DFT results

formula, symmetry, case, method, remark, CBM depth below vacuum [eV]
C16H12N2O5Pb, C2/c, "(021) surface, ending in H (out of PbOH2) over H (out of CH), CH (out of C2H4), C (out of C2O), half a plane of C, CH, H, CO (out of C2O), CH3 (out of C2H4), C, CH, C (out of CH), C2N, PbOH (out of PbOH2) and N, from the bulk band edges", r2SCAN+rVV10, -, 2.65
tetragonal Ba₃GeO₅(100), I4/mcm, "top layer Ba, then 2 O, from the bulk band edges", r²SCAN, -, -0.21
cubic strontium iron niobate (Sr₂FeNbO₆), Fm-3m, "(111) slab, top layer half a plane of Fe, then SrO₃, from the bulk band edges", r2SCAN+U, -, 1.96
monoclinic CsTa(PO₄)₂(11-2), C2/m, "top layer 2 O, then O, from the bulk band edges", r²SCAN, -, 4.25
LaInF6, Fm-3m, "(210) surface, ending in F over F, F, LaInF2 and F, from the bulk band edges", r²SCAN, -, 3.86
orthorhombic SrErCuS₃(011), Cmcm, "top layer Cu, then S, from the bulk band edges", HSE, 4f levels left out, 3.82
tetragonal GeSiS₄(001), I-4, "top layer half a plane of Ge, then 2 S, from the bulk band edges", HSE, -, 3.85
La6WO12, R-3, "(0001) surface, ending in 3 O over 3 O and 3 La, from the bulk band edges", r²SCAN, -, 2.17